Simulation summary

ωB97M-V/C-PCM//B3LYP-D4 run on H3O⁺-mediated Sn–O bond hydrolysis in Sn(OH)F2–OSn(OH)3 (SnO2 cluster model) in aqueous solution, reactants plus 3 explicit H2O, etchant conc. 1 M, hydrolysis route (remark: this method missed its lab check; the metal has fewer neighbors than in many solids, so may react far more easily than its film; the metal may hold too few waters; ωB97M-V's barriers on metals are below measured ones; forms with a further bridge, which can be much lower, were left out) finished: Gibbs energy of activation at 25 °C taken as the largest increase from the reactants or any preceding minimum = 66.7 kJ/mol, decadic logarithm of the Eyring–Polanyi rate per bond in s⁻¹ at 25 °C with etchant at 1 mol dm⁻³ = 1.1
DFT-HSE06 run on O-deficient site (V_O) with 2 F added, close to the a-Al2O3/a-InGaZnO4 interface, d_int = 0.2 Å (in a-InGaZnO4, from interface #1) (remark: one site in one model; a metastable level; involves a charge at which the stack's own anions bond to each other; this method missed its lab check) finished: +2/+1 CTL referenced to the VBM of amorphous InGaZnO4 = 1.68 eV
DD-PBE0 on HSE06 geometries run on HfSiO4 (space group I41/amd), Si on Hf's site next to Ti on Hf's site, charge -1, spin 1/2, about Cs symmetry, nucleus: Si with 4 O at 1.62 to 1.63 Å, 3.41 Å from the atom with the most spin finished: Voronoi spin population of the atom = 0.002 electrons
DD-PBE0 on HSE06 geometries run on zinc-blende SiGe (space group #216), vanadium interstitial defect, an ordered alloy, charge +1, spin 2, about Td symmetry, nucleus: Ge with 4 Si at 2.40 Å, 6.21 Å from the atom with the most spin, mean of 24 alike (remark: the ground state is unsure; a mean over unlike nuclei or directions; the isotropic part lacks core polarization) finished: isotropic hyperfine coupling A_iso of the ⁷³Ge nucleus = -0.75 MHz, anisotropic ⁷³Ge hyperfine coupling constant b (A∥ = a + 2b) = -0.05 MHz